MgBaO$_2$ [Pmma, #51] by B1WC (remark: doubtful: it includes the strain energy of another functional's geometry) => mixing enthalpy with respect to P63/mmc BaO and P63/mmc MgO 529.2 meV atom⁻¹